| compound | case | method | remark | ¹⁷O hyperfine coupling (Axx + Ayy + Azz)/3 [MHz] | A_dip(¹⁷O) (A∥ = A_iso + 2A_dip) [MHz] | ¹⁷O nuclear quadrupole coupling e²Qq/h [MHz] | spin density integrated over the atom's Voronoi cell [electrons] |
|---|---|---|---|---|---|---|---|
| ferroelectric orthorhombic hafnium dioxide | pair made of a native O interstitial and a Si-on-Hf substitution, charge +1, spin 1/2, about C1 symmetry, nucleus: O with 4 Hf at 2.10 to 2.27 Å, 3.47 Å from the atom with the most spin | DD-PBE0 on HSE06 geometries | the electron may be partly the host's own | -8.14 | -5.27 | -1.37 | 0.029 |